DFT results

compound	space group	method	remark	alloy formation enthalpy from the Cmcm parent compounds BiF₃ and SbF₃ [meV atom⁻¹]
orthorhombic Bi1 F6 Sb1	Amm2, #38	PBEsol	doubtful: the cell and its end members may not have kept one structure	6.119